Computed values

hexagonal Al10Mn3 (P6_3/mmc) by DFT-r2SCAN → bulk modulus 102 GPa
ZrTe (P-6m2) by r²SCAN+rVV10 → bulk modulus 104 GPa
tetragonal RhRbP (P4/nmm) by DFT-r2SCAN → bulk modulus 23 GPa
orthorhombic Ir2YB2 (Fddd) by DFT-r2SCAN → bulk modulus 210 GPa
SrCa(O2)2 (C2) by DFT-r2SCAN → bulk modulus 86 GPa
monoclinic TlUO8HSe2 (P2_1/c) by DFT-r2SCAN → bulk modulus 23 GPa
tetragonal RuNaO4 (I4_1/a) by DFT-r2SCAN → bulk modulus 34 GPa
Sc2CuSi2 (C2/m) by DFT-r2SCAN → bulk modulus 115 GPa
cubic Ir6Ca5O18 (Im-3) by DFT-r2SCAN → bulk modulus 107 GPa
tetragonal BiNi2Y5 (I4/mcm) by DFT-r2SCAN → bulk modulus 63 GPa
ZnSiAsP (I212121) by DFT-r2SCAN → bulk modulus 85 GPa
hexagonal ZnHf5Sb3 (P6_3/mcm) by r²SCAN+rVV10 → bulk modulus 133 GPa